Computed values

r²SCAN run on HfZrO4 (space group P21), Ta on Hf's site, an ordered alloy finished: Bader charge of the Ta atom in charge state -5 = 1.28 e
r2SCAN+rVV10 run on stibnite Sb2S3 (space group Pnma), interstitial Ta finished: Bader charge of the Ta atom in charge state +5 = 2.09 e, Bader charge of the Ta atom in charge state +3 = 2.00 e, Bader charge of the Ta atom in charge state +1 = 1.85 e, Bader charge of the Ta atom in charge state -1 = 1.68 e, Bader charge of the Ta atom in charge state -3 = 1.71 e